{"formula": "Si(100)-(2×1) with H-Si-Si-H surface dimers (one H per dimer atom)", "case": "reaction Si-H* + HfCpCl3 → Si-Cl* + HfH(C5H5)Cl2 (HfCpCl3 = trichloro(cyclopentadienyl)hafnium), 1.18 nm² cell", "xc": "HSE06-D3(BJ)//r2SCAN+rVV10", "remark": "not checked against measurements", "reaction energy (from the separated reactants to the adsorbed products) [eV]": 0.18, "reaction energy (from the separated reactants to the separated products) [eV]": 0.98, "desorption energy of the gaseous product [eV]": 0.80}
{"formula": "scission of chemisorbed CH2OH into adsorbed CHOH and adsorbed H on CsCl-type RuSi(110) with Ru/Si termination", "xc": "rev-vdW-DF2", "remark": "not checked against measurements", "reaction energy (each species adsorbed separately) [eV]": 0.09}